Calculated properties

- thermal ALD of Ti5Si3 on Si/Ti-terminated Ti5Si3(0001) from Ti(N(CH3)2)2Cl2, then Si3H8, doses: 10 Pa for 2 s then 100 Pa for 10 s, with 5 s purges: a mean-field microkinetic model on RPBE//rev-vdW-DF2 (worse than guessing on published processes) (remark: this model missed its lab check; growth from the precursor alone may be false; the model has no sink for the precursor's carbon, so any that stays limits growth; no growth of Ti5Si3; that may be false, as this functional puts deposition too far uphill) net per-cycle Si growth at 200 °C 0.013 atoms/nm², net per-cycle Ti growth at 200 °C 0.0063 atoms/nm², net per-cycle Si growth at 300 °C 0.00 atoms/nm², net per-cycle Ti growth at 300 °C 0.00 atoms/nm²